Within PBE, Pd$_{2}$Pt$_{2}$GeSi$_{3}$ (Pm) is found to have a mean distance from the Pd site to its 10 nearest neighbours of 2.707 Å. Within r2SCAN, Ni$_{3}$PdGeSi$_{3}$ (Pm) is found to have a mean distance from the Pd site to its 10 nearest neighbours of 2.608 Å. PdCoGeSi (Pm) was studied in PBE, where its mean distance from the Pd site to its 10 nearest neighbours equals 2.641 Å. NiPdGeSi (Pm) was studied in PBEsol, where its mean distance from the Pd site to its 10 nearest neighbours equals 2.612 Å. Within PBEsol, Ni$_{6}$PtPdSi$_{8}$ (Pm) is found to have a mean distance from the Pd site to its 10 nearest neighbours of 2.563 Å. Within PBE, Pd$_{7}$IrGe$_{2}$Si$_{6}$ (Pm) is found to have a mean distance from the Pd site to its 10 nearest neighbours of 2.705 Å. Pd$_{2}$Pt$_{2}$SiGe$_{3}$ (Pm) was studied in PBE, where its mean distance from the Pd site to its 10 nearest neighbours equals 2.754 Å. Within PBEsol, ordered Pd$_{2}$Ge$_{0.5}$Si$_{0.5}$ (C2/m) is found to have a mean distance from the Pd site to its 10 nearest neighbours of 2.708 Å. PtNi2PdGe2Si2 (Pm) was studied in PBEsol, where its mean distance from the Pd site to its 10 nearest neighbours equals 2.661 Å.